| Compound | Space group | Case | Method | Remark | Highest zone-center phonon [cm-1] |
|---|---|---|---|---|---|
| tetragonal ZnTiN2 | I-42d | +1.12% shear strain between [001] and [100] | GGA-PBEsol | without LO-TO splitting | 758 |
| MoCr7 | I4/mmm | +2% biaxial strain in the (001) plane, other dimensions held | GGA-PBEsol | without LO-TO splitting | 319 |